Simulation summary

[r2SCAN, from the optical spectrum] La4NiTe4 (P-43m, #215): Drude plasma energy ħω_p = 3.82 eV
[DFT (r2SCAN)] Pd2Be3Si (R-3m, #166): E_form = -0.37 eV atom⁻¹